Calculated properties

| Formula | Space group | Functional | Result |
|---|---|---|---|
| Li4BaYb2As4 | #71 | r²SCAN | magnetisation μ_0M 0.018 T; Fermi-level spin polarization -88 % |
| FeCo7 | Cmmm | r²SCAN | magnetisation μ_0M 2.08 T; Fermi-level spin polarization -55 % |
| ScCu2Zn9 | P6/mmm | r²SCAN | magnetisation μ_0M 0.013 T; Fermi-level spin polarization -3 % |
| NaCeSn2Br8 | #10 | r2SCAN+U | magnetisation μ_0M 0.027 T |
| ScAgGa | #194 | r²SCAN | magnetisation μ_0M 0.031 T; Fermi-level spin polarization 30 % |
| K3PaF7 | #8 | r²SCAN | magnetisation μ_0M 0.055 T |
| Ni5Si | #38 | r²SCAN | magnetisation μ_0M 0.36 T; Fermi-level spin polarization -62 % |
| NiTcF6 | #148 | r2SCAN+U | magnetisation μ_0M 0.12 T |
| MnCo3Al4 | #123 | r²SCAN | magnetisation μ_0M 0.24 T; Fermi-level spin polarization -11 % |
| Sr2ZnRuO6 | #14 | r²SCAN | magnetisation μ_0M 0.19 T; Fermi-level spin polarization 100 % |
| Cu2CrTi3(PO4)6 | #146 | r2SCAN+U | magnetisation μ_0M 0.053 T; Fermi-level spin polarization 100 % |
| Mo2FeGaN | #123 | r²SCAN | magnetisation μ_0M 0.28 T; Fermi-level spin polarization 0.0 % |